First-principles data

compound	system	functional	remark	result
Cu2O(100) with 5.6 bridging OH per nm² (a model of copper's native oxide), carrying the product of RuCp2 → C10H9Ru* + H* (by C-H scission, and then H2O leaves to the gas, taking the surface's OH with it)	reaction Ru(C5H5)(C5H4)* + H2 → RuH(C5H4)* + CpH, 1.43 nm² cell, gas at 10 Pa	transition-state theory on optB88-vdW//r2SCAN+rVV10	not checked against measurements; the precursor's own reaction is doubtful	log10 of the net rate per site in s⁻¹ at 150 °C, ignoring competing reactions -21.2; log10 of the net rate per site in s⁻¹ at 250 °C, ignoring competing reactions -15.7; log10 of the net rate per site in s⁻¹ at 350 °C, ignoring competing reactions -12.0; log10 of the net rate per site in s⁻¹ at 450 °C, ignoring competing reactions -9.3
bare W(110)	reaction MoO2Cl2 → MoO2Cl* + Cl* at a full inhibitor layer of butanethiol (bound by BuSH → C4H9* + S* + ½ H2; 2.7 per nm²), less one molecule per cell,, 1.48 nm² cell, gas at 10 Pa	transition-state theory on r2SCAN+rVV10	not checked against measurements; an upper limit; with estimated vibrations	log10 of the net rate per site in s⁻¹ at 250 °C, ignoring competing reactions 4.2; log10 of the net rate per site in s⁻¹ at 400 °C, ignoring competing reactions 4.2; log10 of the net rate per site in s⁻¹ at 550 °C, ignoring competing reactions 4.1
NH₂/NH-terminated amorphous Si₃N₄ (4.3 NH₂/nm², 4.3 NH/nm²)	reaction N-H* + SiCl4 → N-SiCl3* + HCl, 1.16 nm² cell, gas at 10 Pa	transition-state theory on ωB97M-V//r2SCAN+rVV10	r2SCAN+rVV10 missed its lab check on sticking probabilities; includes a surface proton's move; its edge-sharing tetrahedra may be unusually reactive; one patch of a glass that a learned potential made; the adsorbed by-product has given its proton to another atom; the slab has a lower form	log10 of the net rate per site in s⁻¹ at 150 °C, ignoring competing reactions 3.3; log10 of the net rate per site in s⁻¹ at 250 °C, ignoring competing reactions 2.7; log10 of the net rate per site in s⁻¹ at 350 °C, ignoring competing reactions 2.3; log10 of the net rate per site in s⁻¹ at 450 °C, ignoring competing reactions 2.1
bare Ru(0001)	reaction [C6H6N]* + HfCp2Cl2 → Cl* + [C6H6N]Hf(C5H5)2Cl* (HfCp2Cl2 = dichlorobis(cyclopentadienyl)hafnium) at a full inhibitor layer of aniline (bound by aniline → C6H6N* + ½ H2; 1.9 per nm²), 1.57 nm² cell, gas at 10 Pa	transition-state theory on r2SCAN+rVV10	not checked against measurements; the product can fall back, so it assumes a further step that takes 1 s; with estimated vibrations	log10 of the net rate per site in s⁻¹ at 150 °C, ignoring competing reactions 2.6; log10 of the net rate per site in s⁻¹ at 250 °C, ignoring competing reactions -0.6; log10 of the net rate per site in s⁻¹ at 350 °C, ignoring competing reactions -2.8
amorphous TiO₂ surface with an OH density of 4.1 nm⁻²	reaction O-H* + MoO2Cl2 → O-MoO2Cl* + HCl at a full inhibitor layer of (dimethylamino)trimethylsilane (bound by SiMe3(NMe2) + H* → SiC3H9* + C2H7N; 3.4 per nm²), less one molecule per cell,, 1.46 nm² cell, gas at 10 Pa	transition-state theory on rev-vdW-DF2//r2SCAN+rVV10	not checked against measurements; one patch of a glass that a learned potential made; with estimated vibrations	log10 of the net rate per site in s⁻¹ at 250 °C, ignoring competing reactions -1.5; log10 of the net rate per site in s⁻¹ at 400 °C, ignoring competing reactions -1.5; log10 of the net rate per site in s⁻¹ at 550 °C, ignoring competing reactions -1.5
amorphous HfO₂ surface with an OH density of 6.7 nm⁻²	reaction Hf(NMe2)4 → HfC8H24N4(H)* (in which the surface's O-H bond parts, with what it took from the surface in brackets; Hf(NMe2)4 = tetrakis(dimethylamido)hafnium) at a full inhibitor layer of bis(dimethylamino)dimethylsilane (bound by SiMe2(NMe2)2 + H* → SiC4H12N* + C2H7N; 1.7 per nm²), less one molecule per cell,, 1.19 nm² cell, gas at 10 Pa	transition-state theory on HSE06-D3(BJ)//r2SCAN+rVV10	not checked against measurements; one patch of a glass that a learned potential made; other bonds change too; the product can fall back, so it assumes a further step that takes 1 s; with estimated vibrations	log10 of the net rate per site in s⁻¹ at 150 °C, ignoring competing reactions 4.1; log10 of the net rate per site in s⁻¹ at 250 °C, ignoring competing reactions 4.1; log10 of the net rate per site in s⁻¹ at 350 °C, ignoring competing reactions 3.8
amorphous SiO₂ surface with an OH density of 4.1 nm⁻²	reaction O-H* + Ti(NMe2)4 → O-Ti(NMe2)3* + HNMe2 (Ti(NMe2)4 = tetrakis(dimethylamido)titanium) at a full inhibitor layer of bis(dimethylamino)dimethylsilane (bound by SiMe2(NMe2)2 + H* → SiC4H12N* + C2H7N; 2.1 per nm²), 1.45 nm² cell, gas at 10 Pa	transition-state theory on optB88-vdW//r2SCAN+rVV10	not checked against measurements; an unconfirmed saddle; one patch of a glass that a learned potential made; the slab has a lower form; with estimated vibrations	log10 of the net rate per site in s⁻¹ at 150 °C, ignoring competing reactions 0.3; log10 of the net rate per site in s⁻¹ at 250 °C, ignoring competing reactions -0.5; log10 of the net rate per site in s⁻¹ at 350 °C, ignoring competing reactions -1.0
clean (100)-oriented TiN surface	reaction [C8H10N]* + Ru(EtCp)2 → EtCp* + [C8H10N]Ru(EtCp)* (Ru(EtCp)2 = bis(ethylcyclopentadienyl)ruthenium) at a full inhibitor layer of N,N-dimethylaniline (bound by PhNMe2 → C8H10N* + ½ H2; 2.2 per nm²), 1.78 nm² cell, gas at 10 Pa	transition-state theory on optB88-vdW//r2SCAN+rVV10	not checked against measurements; from a constrained structure, not a true saddle; its electronic state is in doubt; the final products' energy is unknown; with estimated vibrations	log10 of the net rate per site in s⁻¹ at 150 °C, ignoring competing reactions -71.4; log10 of the net rate per site in s⁻¹ at 250 °C, ignoring competing reactions -58.0; log10 of the net rate per site in s⁻¹ at 350 °C, ignoring competing reactions -48.8
clean (111) facet of Cu	reaction Ru(tmm)(CO)3 → Ru(tmm)(CO)2* + CO* (Ru(tmm)(CO)3 = tricarbonyl(trimethylenemethane)ruthenium) at a full inhibitor layer of benzotriazole (bound by benzotriazole → C6H4N3* + ½ H2; 4.7 per nm²), less one molecule per cell,, 1.48 nm² cell, gas at 10 Pa	transition-state theory on rev-vdW-DF2//r2SCAN+rVV10	not checked against measurements; the inhibitors move aside, over an unknown barrier; the product can fall back, so it assumes a further step that takes 1 s; with estimated vibrations	log10 of the net rate per site in s⁻¹ at 150 °C, ignoring competing reactions -36.1; log10 of the net rate per site in s⁻¹ at 250 °C, ignoring competing reactions -31.8; log10 of the net rate per site in s⁻¹ at 350 °C, ignoring competing reactions -28.7
amorphous Al2O3 with 7.2 OH per nm²	reaction O-H* + AlMe2(OiPr) → O-AlMe(OiPr)* + CH4 (AlMe2(OiPr) = isopropoxodimethylaluminium) at a full inhibitor layer of aniline (bound by aniline + OH* → C6H6N* + H2O; 4.5 per nm²), 1.11 nm² cell, gas at 10 Pa	transition-state theory on HSE06-D3(BJ)//r2SCAN+rVV10	not checked against measurements; one patch of a glass that a learned potential made; the slab has a lower form; with estimated vibrations	log10 of the net rate per site in s⁻¹ at 150 °C, ignoring competing reactions -14.2; log10 of the net rate per site in s⁻¹ at 250 °C, ignoring competing reactions -12.5; log10 of the net rate per site in s⁻¹ at 350 °C, ignoring competing reactions -11.3
clean (0001) facet of Co	reaction MoOCl4 → MoOCl3* + Cl*, 0.84 nm² cell, gas at 10 Pa	transition-state theory on r2SCAN+rVV10	this method missed its lab check on sticking probabilities; a lower path may exist; its electronic state is in doubt; the adsorbed molecule has a nearly broken bond; the product can fall back, so it assumes a further step that takes 1 s; with estimated vibrations	log10 of the net rate per site in s⁻¹ at 150 °C, ignoring competing reactions 4.1; log10 of the net rate per site in s⁻¹ at 250 °C, ignoring competing reactions 3.7; log10 of the net rate per site in s⁻¹ at 350 °C, ignoring competing reactions 3.1; log10 of the net rate per site in s⁻¹ at 450 °C, ignoring competing reactions 2.6
Si(100)-(2×1):H with one H per dimer atom	reaction Hf(NEtMe)4 → Hf(NEtMe)3* + NEtMe* (opening one of the surface's Si-Si bonds; Hf(NEtMe)4 = tetrakis(ethylmethylamido)hafnium), 1.18 nm² cell, gas at 10 Pa	transition-state theory on ωB97M-V//r2SCAN+rVV10	r2SCAN+rVV10 missed its lab check on sticking probabilities; crowded by its periodic images; the product can fall back, so it assumes a further step that takes 1 s; with estimated vibrations	log10 of the net rate per site in s⁻¹ at 150 °C, ignoring competing reactions -11.5; log10 of the net rate per site in s⁻¹ at 250 °C, ignoring competing reactions -12.4; log10 of the net rate per site in s⁻¹ at 350 °C, ignoring competing reactions -12.9; log10 of the net rate per site in s⁻¹ at 450 °C, ignoring competing reactions -13.4
clean (110) facet of Mo	reaction MoO2Cl2 → MoOCl2* + O* at a full inhibitor layer of methanethiol (bound by MeSH → CH3S* + ½ H2; 7.8 per nm²), 1.54 nm² cell, gas at 10 Pa	transition-state theory on optB88-vdW//r2SCAN+rVV10	not checked against measurements; from a constrained structure, not a true saddle; the adsorbed precursor is ionized, so this holds only at about one per cell; the product can fall back, so it assumes a further step that takes 1 s; the top may be a constrained point on the way into the layer; with estimated vibrations	log10 of the net rate per site in s⁻¹ at 250 °C, ignoring competing reactions -3.0; log10 of the net rate per site in s⁻¹ at 400 °C, ignoring competing reactions -5.5; log10 of the net rate per site in s⁻¹ at 550 °C, ignoring competing reactions -7.1
hydroxylated monoclinic ZrO2(-111), with 4.5 bridging OH per nm²	reaction Hacac → acac* + H* (by O-H scission; Hacac = acetylacetone (enol)), 1.33 nm² cell, gas at 10 Pa	transition-state theory on HSE06-D3(BJ)//r2SCAN+rVV10	r2SCAN+rVV10 missed its lab check on sticking probabilities; a lower path may exist; the product can fall back, so it assumes a further step that takes 1 s	log10 of the net rate per site in s⁻¹ at 150 °C, ignoring competing reactions 4.4; log10 of the net rate per site in s⁻¹ at 250 °C, ignoring competing reactions 2.0; log10 of the net rate per site in s⁻¹ at 350 °C, ignoring competing reactions -0.6; log10 of the net rate per site in s⁻¹ at 450 °C, ignoring competing reactions -2.4